DFT results

Calculations on orthorhombic Al₁₀NiCo₃Ti₂ (Amm2, #38) with DFT (LDA) (remark: doubtful: it includes the strain energy of another functional's geometry) yield a mixing enthalpy with respect to I4/mmm TiNi₂Al₅ and I4/mmm TiCo₂Al₅ of -1.564 meV atom⁻¹.